DFT-r2SCAN run on the Σ77 (8-23)[11-2] symmetric tilt grain boundary in fcc Al finished: min. Al-Al interatomic distance, d_min = 2.50 angstrom